TlAlPo2 (I4/mcm), +4.5% biaxial strain in the (001) plane by PET-MAD-S 1.6 (machine-learned potential) → E(ε) − E(0) 15.86 meV atom⁻¹, mean in-plane stress σ$_∥$ (positive = tensile) 1.587 GPa
BaHg$_2$P$_2$Sr (P$\bar{3}$m1) by DFT (LDA) (remark: without LO-TO splitting) → maximum zone-center phonon frequency (no LO-TO splitting) 252 1/cm